DFT results

Formula & Case & Method & Remark & ⟨ε∞⟩ \\
\hline
tetragonal HfO2 (P42/nmc) in which yttrium takes 6.25% of the metal sites by successively filling neighboring metal planes normal to the polar phase's c axis and is compensated by vacancies at 1.56% of the oxygen positions & stress-free, Hf30Y2O63 cell & LDA & not checked against measurements; the cell is held, and may deform if free & 5.16 \\
cerium-doped HfO2 in the polar Pca2_1 phase, Ce on 3.12% of cation sites & stress-free, one quasi-random Hf31CeO64 cell & r²SCAN+rVV10 & not checked against measurements & 4.81 \\
tetragonal (P42/nmc) ZrO2 with Ga on 6.25% of the cation sites and compensating vacancies on 1.56% of the O sites & clamped to the polar phase's (001) plane at +1% biaxial strain, in its own lowest orientation, one quasi-random Zr30Ga2O63 cell & r²SCAN+rVV10 & not checked against measurements; the tetragonal cell is distorted, and is tetragonal only on average & 4.95 \\
polar orthorhombic (Pca21) Hf0.5Zr0.5O2 with Cr on 18.8% of the cation sites and compensating vacancies on 4.69% of the O sites & stress-free, one quasi-random Hf13Zr13Cr6O61 cell & PBEsol & not checked against measurements & 5.65 \\
tetragonal (P42/nmc) Hf0.5Zr0.5O2 with Al on 6.25% of the cation sites and Ta on 6.25% of the cation sites & clamped to the polar phase's (001) plane at -2% biaxial strain, in its own lowest orientation, one quasi-random Hf14Zr14Al2Ta2O64 cell & LDA & not checked against measurements; the tetragonal cell is distorted, and is tetragonal only on average & 5.25 \\
Ce-substituted HfO2 (monoclinic, P21/c) with a Ce cation fraction of 12.5% & stress-free, one quasi-random Hf28Ce4O64 cell & r²SCAN+rVV10 & not checked against measurements & 4.84 \\
monoclinic (P21/c) HfO2 with Al on 12.5% of cation sites and F on 6.25% of anion sites & stress-free, one quasi-random Hf28Al4O60F4 cell & HSE06 & not checked against measurements & 4.04 \\
Ti-substituted HfO2 (monoclinic, P21/c) with a Ti cation fraction of 3.12% & stress-free, one quasi-random Hf31TiO64 cell & r²SCAN & not checked against measurements & 4.61 \\
Al–Ti co-doped polar o-phase HfO2 (Pca2_1) with Al on 6.25% and Ti on 3.12% of cation sites, compensated by vacancies on 1.56% of O sites & stress-free, one quasi-random Hf29Al2TiO63 cell & LDA & not checked against measurements & 5.11 \\
monoclinic (P21/c) Hf0.5Zr0.5O2 with Y on 6.25% and Ti on 3.12% of cation sites and compensating vacancies on 1.56% of O sites & stress-free, one quasi-random Zr15Hf14Y2TiO63 cell & LDA & not checked against measurements & 5.11 \\
monoclinic (P21/c) Hf0.5Zr0.5O2 with Al on 12.5% of the cation sites, Ge on 6.25% of the cation sites and compensating vacancies on 3.12% of the O sites & stress-free, one quasi-random Hf13Zr13Al4Ge2O62 cell & r²SCAN+rVV10 & not checked against measurements & 4.46 \\
polar orthorhombic (Pca21) HfO2 with Lu on 6.25% of the cation sites and compensating vacancies on 1.56% of the O sites & stress-free, one quasi-random Hf30Lu2O63 cell & HSE06 & not checked against measurements & 4.36 \\
t-phase Hf0.5Zr0.5O2 (P42/nmc) with 6.25% Er (cation-site basis) and 1.56% compensating O vacancies (O-site basis) & clamped to the polar phase's (001) plane at -2% biaxial strain, in its own lowest orientation, one quasi-random Hf15Zr15Er2O63 cell & r²SCAN+rVV10 & not checked against measurements & 4.90 \\
tetragonal (P42/nmc) Hf0.25Zr0.75O2 with uncompensated vacancies on 6.25% of the O sites & stress-free, one quasi-random Zr24Hf8O60 cell & LDA & not checked against measurements & 6.87 \\
Ga-doped monoclinic HfO2 (P21/c) with Ga on 18.8% of cation sites and charge-compensating vacancies on 4.69% of O sites & stress-free, one quasi-random Hf26Ga6O61 cell & HSE06 & not checked against measurements & 4.10 \\
C-substituted ZrO2 (monoclinic, P21/c) with a C cation fraction of 6.25% & stress-free, one quasi-random Zr30C2O64 cell & HSE06 & not checked against measurements & 4.36 \\
t-phase HfO2 (P42/nmc) with 9.38% Sr (cation-site basis) and 4.69% compensating O vacancies (O-site basis) & stress-free, one quasi-random Hf29Sr3O61 cell & PBEsol & not checked against measurements; the tetragonal cell is distorted, and is tetragonal only on average & 4.96 \\
Si-doped tetragonal ZrO2 (P42/nmc) with 12.5% of the cation sites substituted & stress-free, one quasi-random Zr28Si4O64 cell & r²SCAN+rVV10 & not checked against measurements; the tetragonal cell is distorted, and is tetragonal only on average & 4.83 \\
Mg/Mo co-doped tetragonal ZrO2 (P42/nmc) with 3.12% Mg and 3.12% Mo on the cation sites & stress-free, one quasi-random Zr30MgMoO64 cell & r²SCAN+rVV10 & not checked against measurements & 5.11 \\
t-phase HfO2 (P42/nmc) with 9.38% Mn (cation-site basis) and 4.69% compensating O vacancies (O-site basis) & stress-free, one quasi-random Hf29Mn3O61 cell & r²SCAN & not checked against measurements; the tetragonal cell is distorted, and is tetragonal only on average & 4.68 \\
monoclinic (P21/c) ZrO2 with Al on 6.25% of the cation sites, Gd on 6.25% of the cation sites and compensating vacancies on 3.12% of the O sites & stress-free, one quasi-random Zr28Al2Gd2O62 cell & PBEsol & not checked against measurements & 5.09 \\
t-phase HfO2 (P42/nmc) with 6.25% Er (cation-site basis) and 1.56% compensating O vacancies (O-site basis) & clamped to the polar phase's (111) plane at 0% biaxial strain, in its own lowest orientation, one quasi-random Hf30Er2O63 cell & PBEsol & not checked against measurements; the tetragonal cell is distorted, and is tetragonal only on average & 5.10 \\
tetragonal (P42/nmc) HfO2 with La on 12.5% of the cation sites, Ge on 6.25% of the cation sites and compensating vacancies on 3.12% of the O sites & stress-free, one quasi-random Hf26La4Ge2O62 cell & HSE06 & not checked against measurements; the tetragonal cell is distorted, and is tetragonal only on average & 4.32 \\
tetragonal (P42/nmc) Hf0.5Zr0.5O2 & clamped to the polar phase's (111) plane at 0% biaxial strain, in its own lowest orientation, one quasi-random Hf16Zr16O64 cell & LDA & not checked against measurements & 5.40 \\